r²SCAN gives Zn2SnO4 (P4122):Ga_Zn 6.25%, 1.5×10²¹ cm⁻³ (periodic dopant array (neutral), site among 6 O, lattice not relaxed for doping (undoped r2SCAN), site symmetry 2) (remark: not checked against measurements; another form is close in energy, and other methods may prefer it) a mean nearest-neighbor distance of Ga of 2.019 Å, a shortest nearest-neighbor distance of Ga of 1.968 Å, a longest nearest-neighbor distance of Ga of 2.084 Å, a displacement of Ga from the lattice site of 0.04 Å, a mean nearest-neighbor distance of the replaced atom in the undoped host of 2.123 Å and a mean linear lattice strain if the cell were freed of 0.177 %.